Simulation summary

| compound | symmetry | system | functional | remark | hole effective mass (harmonic mean over directions) [m₀] | experiment |
|---|---|---|---|---|---|---|
| Cd₂SSe | - | 2D sheet | PBEsol | doubtful: the gap is so narrow that the bands may be inverted | 0.254 | - |
| Zn₆SSe₅ | Cm, monoclinic | - | PBE | - | 0.241 | - |
| GeSi₇ | R3m, rhombohedral | (0001) biaxial strain, ε = -2% | GFN1-xTB (tight binding) | doubtful: the gap is so narrow that the bands may be inverted | 0.293 | - |
| rocksalt AgBr | - | - | revPBE+D3(BJ) | - | 0.537 | hole mass = 1.1 m_e |
| TiSnS₄ | P3m1, trigonal | - | GLLB-SC | - | 0.818 | - |
| GeTi2O6 | C2 | - | PBE | doubtful | 2.622 | - |
| InAlO₃ | Cm, monoclinic | (010) biaxial strain, ε = +1.6% | PBEsol | doubtful | 3.123 | - |
| orthorhombic SrZrO₃ | Pnma, orthorhombic | - | PBE | doubtful | 3.229 | - |